Zn5NiO6 (space group #12) was studied in HISS, where its mh* (harmonic average over directions) equals 0.900 m_0 and its maximum spin magnetic moment on a single atom equals 1.760 Bohr magnetons.
YInW2O8 (space group #164) was studied in MGGAC (remark: doubtful), where its mh* (harmonic average over directions) equals 2.855 m_0.
Within vdW-DF-cx, Pb2CdSnSe4 (space group #160) (remark: doubtful: the gap is so narrow that the bands may be inverted) is found to have a mh* (harmonic average over directions) of 0.229 m_0.
Within MVS, K2YTlI6 (space group #146) is found to have a mh* (harmonic average over directions) of 1.520 m_0.
Within LDA+U, KLiBeTe2 (space group #156) is found to have a mh* (harmonic average over directions) of 0.438 m_0, a modulus of rigidity (Hill average) of 17.60 GPa, a Young's modulus (Voigt–Reuss–Hill average) of 44.58 GPa, a C11 of 56.95 GPa and a C12 of 24.45 GPa.
Ba3NP (space group #194) was studied in PBEsol, where its mh* (harmonic average over directions) equals 0.277 m_0.
LiClF2 (space group #194) was studied in LDA, where its mh* (harmonic average over directions) equals 1.204 m_0.
ScZnPO (space group P4/nmm) was studied in AM05, where its mh* (harmonic average over directions) equals 0.405 m_0.
Ga2AlB2N5 (space group #8) was studied in HSE06 (remark: doubtful), where its mh* (harmonic average over directions) equals 0.785 m_0.
Within PBEsol, MnPtH6 (space group R-3) (remark: doubtful: the gap is so narrow that the bands may be inverted) is found to have a mh* (harmonic average over directions) of 0.265 m_0.
Within AK13, KLi2PS4 (space group I-42m) is found to have a mh* (harmonic average over directions) of 1.771 m_0.
Within vdW-DF-cx, RbPN2 (space group #227) (remark: doubtful) is found to have a mh* (harmonic average over directions) of 0.680 m_0.
Na2PdO3 (space group #12) was studied in SOGGA11 (remark: doubtful), where its mh* (harmonic average over directions) equals 2.263 m_0.
Within PBEsol, CsAlSe2 (space group #15) is found to have a mh* (harmonic average over directions) of 1.350 m_0, a modulus of rigidity (Hill average) of 7.41 GPa, a Young's modulus (Voigt–Reuss–Hill average) of 18.99 GPa, a Poisson's ratio from the Hill-averaged bulk and shear moduli of 0.282 and a speed of sound (longitudinal, polycrystalline) of 2.476 km s⁻¹.
Within PBEsol, Cu2HfBr6 (space group #148) (remark: doubtful) is found to have a mh* (harmonic average over directions) of 1.008 m_0.
Within MGGAC, Ag2In2Zr2TeSe5 (space group #6) is found to have a mh* (harmonic average over directions) of 0.488 m_0.
KMgBO3 (space group #15) was studied in PBEsol (remark: doubtful), where its mh* (harmonic average over directions) equals 2.786 m_0.
VS2IBr (space group #2) was studied in r2SCAN+D3(BJ) (remark: doubtful), where its mh* (harmonic average over directions) equals 2.536 m_0.
SrLa2S2F4 (space group #139) was studied in AM05, where its mh* (harmonic average over directions) equals 0.631 m_0.
Within r2SCAN, Pb2WO5 (space group #15) (remark: doubtful) is found to have a mh* (harmonic average over directions) of 0.778 m_0.
Sr3LaY3O9 (space group R3) was studied in PBEsol (remark: doubtful), where its mh* (harmonic average over directions) equals 2.174 m_0.
AgCuAl2S4 (space group #121) was studied in mTASK, where its mh* (harmonic average over directions) equals 0.946 m_0.
Within r2SCAN, Sr2BN2H (space group #166) (remark: doubtful) is found to have a mh* (harmonic average over directions) of 4.626 m_0.
Within r2SCAN, MgCdZn2S3Se (space group #8) is found to have a mh* (harmonic average over directions) of 0.480 m_0, a highest Gamma-point phonon wavenumber of the calculated cell of 345.6 cm^-1 and an E_mix (ref. Cd2Zn2S3Se and Mg2Zn2S3Se, both Cmm2) of 0.408 meV per atom.
Within HSE06, KLiTa2O6 (space group Pmm2) (remark: doubtful) is found to have a mh* (harmonic average over directions) of 1.605 m_0.
LiAg3TiSe2S2 (space group Cmm2) was studied in PBEsol+U, where its mh* (harmonic average over directions) equals 0.583 m_0, its modulus of rigidity (Hill average) equals 12.64 GPa, its Young's modulus (Voigt–Reuss–Hill average) equals 33.76 GPa, its highest Gamma-point phonon wavenumber of the calculated cell equals 353.1 cm^-1, its Poisson's ratio from the Hill-averaged bulk and shear moduli equals 0.335 and its speed of sound (longitudinal, polycrystalline) equals 3.285 km s⁻¹.
Ag2GaBSSe3 (space group #1) was studied in TM (remark: doubtful: the cell isn't fully relaxed), where its mh* (harmonic average over directions) equals 0.382 m_0 and its E_mix (ref. Ag2B2SSe3 and Ag2Ga2SSe3, both C2) equals -0.105 meV per atom.
Within MVS, Li2TlAsSe4 (space group #121) (remark: doubtful) is found to have a mh* (harmonic average over directions) of 0.698 m_0.
ScInAlN3 (space group #164) was studied in r2SCAN, where its mh* (harmonic average over directions) equals 0.634 m_0.
Within r2SCAN, K2CdTe2 (space group #72) is found to have a mh* (harmonic average over directions) of 0.769 m_0.
SrWS4 (space group #88) was studied in vdW-DF2, where its mh* (harmonic average over directions) equals 1.609 m_0.
Within WC, CaPdP2O6 (space group R3) (remark: doubtful) is found to have a mh* (harmonic average over directions) of 2.700 m_0.